Calculations on NbCu2 (#139) with PBEsol yield a ΔEf of 0.06 eV atom⁻¹.
Calculations on LaIr2Al2 (#139) (with the lattice vectors of LaIr2Ga2) with HISS+SOC yield a mean density of states in a window of roughly ±0.2 eV centred on EF of 0.422 states/eV per atom.
Calculations on Ga3AlN3Sb (#8) with r2SCAN yield a mean density of states in a window of roughly ±0.2 eV centred on EF of 0.026 states/eV per atom.
With PET-MAD-S 1.6 (machine-learned potential), we obtain for InGaBSb3 (Imm2) a lowest zone-center optical phonon frequency (negative if imaginary) of 47.03 cm-1.
Calculations on Ti3VC2N2 (#166) with LDA yield a mean density of states in a window of roughly ±0.2 eV centred on EF of 0.408 states/eV per atom.
With SCAN+rVV10, we obtain for Pt2B (Pnnm) an atomic volume of 12.7 Å3/atom.
With r2SCAN, we obtain for SrPtGa (#194) an ab-plane electron-phonon resistivity at 300 K of 16.86 μΩ·cm, a phonon-limited electrical resistivity ρc at 300 K of 38.87 μΩ·cm, a dimensionless electron–phonon coupling λel-ph of 0.535 and an electron mean free path λ (300 K) of 6.234 nm.
With r2SCAN, we obtain for Al3PAs2 (P63mc) (-2% uniaxial strain along [1-100]) a lowest zone-center optical phonon frequency (negative if imaginary) of 47.78 cm-1, an orientation-averaged phonon thermal conductivity at 300 K of 54.37 W/(m K), a basal-plane (⊥ c) lattice thermal conductivity at T = 300 K of 61.90 W/(m K), a κph ∥ c at 300 K of 39.30 W/(m K) and an average κL at 300 K (isotopically pure) of 54.37 W/(m K).
Calculations on LiAuSi2 (#187) with PBEsol yield a ΔEf of 0.58 eV atom⁻¹.
With MACE-MPA-0 (machine-learned potential), we obtain for Ba2Cu3AgO4 (#12) an atomic volume of 17.6 Å3/atom.
Calculations on Rb2MnCl5Br (#107) with r2SCAN+rVV10 yield an atomic volume of 26.5 Å3/atom.
With HSE06, we obtain for Heusler LuPd2Sn (+0.75% [001]/[110] shear strain) a mean density of states in a window of roughly ±0.2 eV centred on EF of 0.345 states/eV per atom, an average electron speed at the Fermi level of 7.318 10⁵ m/s, a strain-induced change in total energy of 0.048 meV/atom and a shearing stress of 0.240 GPa.
With PBEsol, we obtain for Ge2Sn4Se5Te (P3m1) (-1.5% biaxial strain in the (11-20) plane) (remark: without LO-TO splitting) a maximum zone-center phonon frequency (no LO-TO splitting) of 171 cm-1.
Calculations on LiKPdH2 (#107) with r2SCAN yield a mean density of states in a window of roughly ±0.2 eV centred on EF of 0.045 states/eV per atom.
With HSE06, we obtain for ordered Si0.375Ge0.625 (#215) a theoretical band gap Eg of 1.05 eV.
Calculations on Sb3AlN3P (#156) with r2SCAN yield an atomic volume of 20.8 Å3/atom.